Computed values

When Si-terminated C49-TiSi2(021) with Ag in place of one Si atom 5.4 Å below the surface (a shortest, c intermediate, b longest axis) is calculated with rev-vdW-DF2 (remark: this method missed its lab check on pure metals; the real surface would probably be partly covered by its own adatoms), the substitution energy E_sub (Ag on the Si site, elemental solid reference states) is 1.65 eV.

We ran r2SCAN+rVV10 on the band of the O-H stretch of hydrogen-bonded OH bonded to two Al (one mode per cell) at the reacting site before the step Ru(chd)(CO)3 → Ru(chd)(CO)2* + CO (chd = 1,3-cyclohexadiene) on (0001)-oriented α-Al2O3 with a hydroxylated surface (15.3 bridging OH sites/nm²) (slab model with a cell area of 1.4 nm²) (remark: such values missed their lab check in r2SCAN+rVV10; rough for a hydrogen-bonded group) and found that its anharmonic frequency (Morse estimate) is 3375 cm⁻¹.